DFT results

Q: What does r²SCAN give for Sn<sub>4</sub>As<sub>3</sub> [No. 166] (remark: doubtful: it includes the strain energy of another functional's geometry)?
A: The formation energy is -0.05 eV/atom.

Q: What does LDA give for SnMo<sub>2</sub>TaSe<sub>3</sub>S<sub>5</sub> [No. 156]?
A: The formation energy is -0.71 eV/atom.

Task: estimate the LDA result for a nanosheet of GaInSe<sub>2</sub> [No. 164] (1 layer) (remark: doubtful: it includes the strain energy of another functional's geometry).
Answer: formation energy -0.45 eV/atom

Task: estimate the PBE+D3(BJ) result for Sn2Si4C5Ge [Cm] (remark: doubtful: it includes the strain energy of another functional's geometry).
Answer: formation energy 0.27 eV/atom

Q: What does LDA give for GaInNAs [No. 160] (remark: doubtful: it includes the strain energy of another functional's geometry)?
A: The formation energy is 0.12 eV/atom.

Task: estimate the r²SCAN result for Si<sub>4</sub>GeC<sub>3</sub> [No. 156].
Answer: formation energy 0.03 eV/atom

Task: estimate the PW91 result for α-ZrSi [No. 62] (remark: doubtful: it includes the strain energy of another functional's geometry).
Answer: formation energy -0.92 eV/atom
When it is measured, the formation enthalpy is -37 kcal/mol (FeB type, 298 K).

Q: What does PBE+D3 give for GeSnSi2O8 [P2/m]?
A: The formation energy is -2.01 eV/atom.

Q: What does PBE+D3(BJ) give for a nanosheet of PbTaPCl [No. 156] (1 layer)?
A: The formation energy is -0.53 eV/atom.

Task: estimate the GGA-PBEsol result for MgInGaSnN4 [Pm].
Answer: formation energy -0.32 eV/atom

Q: What does MACE-MPA-0 (machine-learned potential) give for a nanosheet of bulk Janus 3R-MoSSe (1 layer) (remark: doubtful: it includes the strain energy of another functional's geometry)?
A: The formation energy is -0.76 eV/atom.

Task: estimate the GGA-PBEsol result for PtRuGeSi [No. 4] (remark: doubtful: it includes the strain energy of another functional's geometry).
Answer: formation energy -0.46 eV/atom